compound  space group  case  functional  remark  excess energy with respect to bulk at 0 K [eV/atom]  (E − E_bulk)/A at 0 K (A the nominal surface area) [J m⁻²]
copper  Fm-3m  self-supporting film (orientation (110), thickness 4.05 nm), 32 atomic layers  PBEsol on rescaled r2SCAN geometries  not checked against measurements  0.066  1.87